Compound  Space group  Functional  Remark  Energy of mixing ΔE_mix (reference states: Ir2ZnAl and Ir2MgAl, both in space group P4/mmm) [meV/atom]
Ir4MgZnAl2  I4/mmm  WC  doubtful: it includes the strain energy of another functional's geometry  -5.079